crystal  space group  system  functional  surface energy [J m⁻²]
Al1 Na1 Si1  P4/nmm  (100) face, t_film = 10.3 Å  PET-OMAD-S (machine-learned potential)  0.71